Within PET-OMat-S (machine-learned potential), La2Zn4AlGa3 (C222, No. 21) is found to have a bulk modulus B of 69 GPa.

Within r²SCAN+D3(BJ), K2MgGeSe4 (I-42m) (+2.4% biaxial strain in the (110) plane) is found to have a mean electronic dielectric constant ε∞ of 4.603 and a long-wavelength index of refraction (isotropic average) of 2.145.

YBS3 (C2/m, No. 12) (+2.25% isotropic strain within the (001) plane) was studied in PET-OMAD-S (machine-learned potential) (remark: without LO-TO splitting), where its highest phonon wavenumber at q = 0 (without LO–TO splitting) equals 674 1/cm.

Within PBEsol, YPdRhGe2 (I-4m2, No. 119) is found to have a theoretical band gap of 0.00 eV.